Simulation summary

## OH-terminated α-cristobalite SiO2(101) with 4.9 single Si-OH groups per nm², band of the bend of OH bonded to Si (mixed with the Si-O stretch of OH bonded to Si; the lower in wavenumber of 2 such; one mode per cell) at the reacting site after the step O-Hf(C5H5)(OH)2* + H2O → O-Hf(OH)3* + CpH (earlier: HfCp(NMe2)3 binds at O-H and loses NMe2 as HNMe2, then H2O replaces the grafted group's NMe2 with OH, releasing HNMe2 (twice)), cell area 1.6 nm²
rev-vdW-DF2 results
remark: such values missed their lab check in r2SCAN+rVV10; the product may have lower forms
harmonic wavenumber: 974 cm-1